- pseudomorphic Si0.5Ge0.5 on Si(001), Ge atom (bonded to 3 Si at 2.39 to 2.59 Å and 1 Ge at 2.51 Å; 2.1 Å from the defect's centre; 2.1 Å into the Si0.5Ge0.5 from the interface) at a Ge vacancy (charge -2; 0.7 Å into the Si0.5Ge0.5 from the interface) in a stack: PBEsol ΔSCF on HSE06 geometries (remark: atoms' shifts narrowly missed their lab check; one small model of the interface) core-level Ge 2p binding-energy shift (relative to the same atom without the defect) -0.68 eV, initial-state part of the Ge 2p shift (relative to the same atom without the defect) -0.59 eV, final-state (screening) part of the Ge 2p shift (relative to the same atom without the defect) -0.09 eV
- GeO$_2$/Ge(001), Ge atom (bonded to 1 F at 1.73 Å, 1 O at 1.74 Å and 2 Ge at 2.43 to 2.47 Å; bonded to the added F; 0.9 Å into the Ge from the interface) at a Ge dangling bond (backed by two Ge and one O) with added F (charge 0; 0.1 Å into the Ge from the interface) in a stack: r2SCAN ΔSCF on HSE06 geometries (remark: atoms' shifts narrowly missed their lab check; one small model of the interface) core-level Ge 2p binding-energy shift (relative to the same atom without the defect) 0.54 eV